DFT results

Compound & Symmetry & System & Functional & Result \\
\hline
ZnO & - & film, in (10-10) orientation,, about 11 Å thick & DFT (PBE) & lattice parameter a 3.287 Å; b-axis length 5.306 Å; mean nearest-neighbor separation 1.944 Å; height difference Δz between the highest and lowest atoms 9.427 Å \\
Cs2TiF6 & P-3m1 & O substituting for F, 5.56% O & DFT (PBEsol) & lattice parameter a 6.175 Å; unit cell dimension c 4.995 Å; average distance from the dopant atom to the nearest neighboring atom 1.905 Å; relative variation of the volume per atom 0.534 % \\